Simulation summary

- Na₃Mn₂SbO₆ (C2/m, #12): DFT (r2SCAN) bulk modulus 102 GPa
- barium bismuth oxide BaBi₂O₄ (C2/m, #12), scheme: MBD-FI, parts: layers: HSE06 without dispersion (on r²SCAN+rVV10's structures) exfoliation energy in HSE06 without a dispersion term 0.7 meV/Å²
- intermetallic NbW₃Mo₂ (Imma, #74): DFT (r2SCAN) elongation of the equilibrium shape 1, flatness of the equilibrium shape 1.02, share of the equilibrium shape on its main form of face 39 %, mean surface energy of the equilibrium shape 3.29 J/m², formation energy of a 5 nm particle 0.356 eV per atom, sphericity of the equilibrium shape 0.95
- intermetallic YSn₃ (Cmcm, #63): DFT (r2SCAN) bulk modulus 62 GPa